r2SCAN+D4 run on GeAs₄Se₄ [P3̄m1, #164] finished: K0 = 38 GPa